First-principles data

Q: What does r2SCAN+rVV10 give for KSbAsCl7 [Ima2]?
A: The volume per atom is 30.1 Å³/atom.

Q: What does r2SCAN+rVV10 give for Cs3Zr2Cl9 (cesium zirconium chloride) [R-3]?
A: The volume per atom is 29.3 Å³/atom.